First-principles data

r²SCAN predicts that La3RuZn (P-1) has a La-5d N(E_F) per eV per La atom of 0.81, a La-4f N(E_F) per eV per La atom of 0.087, a Ru-4d N(E_F) per eV per Ru atom of 0.27 and a Zn-3d N(E_F) per eV per Zn atom of 0.010. r²SCAN predicts that HfZrMnCo (F-43m) has a Hf-5d N(E_F) per eV per Hf atom of 0.25, a Zr-4d N(E_F) per eV per Zr atom of 0.27, a Mn-3d N(E_F) per eV per Mn atom of 0.54 and a Co-3d N(E_F) per eV per Co atom of 0.16. r²SCAN predicts that Rh3Al16 (Ccce) has a Rh-4d N(E_F) per eV per Rh atom of 0.14 and an Al-3p N(E_F) per eV per Al atom of 0.15. r²SCAN gives Ce2Sc3Si4 (Pnma) a Ce-5d N(E_F) per eV per Ce atom of 0.79, a Ce-4f N(E_F) per eV per Ce atom of 1.40, a Sc-3d N(E_F) per eV per Sc atom of 0.98 and a Si-3p N(E_F) per eV per Si atom of 0.16. r²SCAN predicts that MgRu6Ga5 (Immm) has a Ru-4d N(E_F) per eV per Ru atom of 1.38, a Ga-4s N(E_F) per eV per Ga atom of 0.014 and a Ga-4p N(E_F) per eV per Ga atom of 0.15. r²SCAN predicts that AgGe2SiP4 (Fmm2) has an Ag-4d N(E_F) per eV per Ag atom of 0.033, a Ge-4s N(E_F) per eV per Ge atom of 0.11, a Ge-4p N(E_F) per eV per Ge atom of 0.14, a Si-3p N(E_F) per eV per Si atom of 0.041 and a P-3p N(E_F) per eV per P atom of 0.13. r²SCAN gives CoAl6Si2 (P-62m) a Co-3d N(E_F) per eV per Co atom of 0.21, an Al-3p N(E_F) per eV per Al atom of 0.11 and a Si-3p N(E_F) per eV per Si atom of 0.14. r²SCAN gives La6RhIr2Pt (R3) a La-5d N(E_F) per eV per La atom of 0.65, a La-4f N(E_F) per eV per La atom of 0.072, a Rh-4d N(E_F) per eV per Rh atom of 0.16, an Ir-5d N(E_F) per eV per Ir atom of 0.15 and a Pt-5d N(E_F) per eV per Pt atom of 0.093. r²SCAN predicts that YCo5P3 (Pnma) has an Y-4d N(E_F) per eV per Y atom of 0.27, a Co-3d N(E_F) per eV per Co atom of 0.51 and a P-3p N(E_F) per eV per P atom of 0.13. r²SCAN gives Na2PaPuS4 (P2/m) a Pa-6d N(E_F) per eV per Pa atom of 0.32, a Pa-5f N(E_F) per eV per Pa atom of 0.77, a Pu-6d N(E_F) per eV per Pu atom of 0.16, a Pu-5f N(E_F) per eV per Pu atom of 1.10 and a S-3p N(E_F) per eV per S atom of 0.036. r²SCAN gives Eu(SO4)Cl (P21/c) a Eu-5d N(E_F) per eV per Eu atom of 0.017, a Eu-4f N(E_F) per eV per Eu atom of 2.26, a S-3p N(E_F) per eV per S atom of 0.002, a Cl-3p N(E_F) per eV per Cl atom of 0.49 and an O-2p N(E_F) per eV per O atom of 0.053. r²SCAN predicts that La8Ga2Bi (C2/m) has a La-5d N(E_F) per eV per La atom of 0.99, a La-4f N(E_F) per eV per La atom of 0.13, a Ga-4s N(E_F) per eV per Ga atom of 0.034, a Ga-4p N(E_F) per eV per Ga atom of 0.29, a Bi-6s N(E_F) per eV per Bi atom of 0.037 and a Bi-6p N(E_F) per eV per Bi atom of 0.16. r²SCAN gives B2 ErZn an Er-5d N(E_F) per eV per Er atom of 1.31 and a Zn-3d N(E_F) per eV per Zn atom of 0.024. r²SCAN gives Mn3NiIr4 (Pmmm) a Mn-3d N(E_F) per eV per Mn atom of 0.33, a Ni-3d N(E_F) per eV per Ni atom of 0.61 and an Ir-5d N(E_F) per eV per Ir atom of 0.59. r²SCAN gives Y8NiPd2 (C2/m) an Y-4d N(E_F) per eV per Y atom of 0.92, a Ni-3d N(E_F) per eV per Ni atom of 0.35 and a Pd-4d N(E_F) per eV per Pd atom of 0.16. r²SCAN gives TmAu3 (Pmmn) a Tm-5d N(E_F) per eV per Tm atom of 0.54 and an Au-5d N(E_F) per eV per Au atom of 0.057.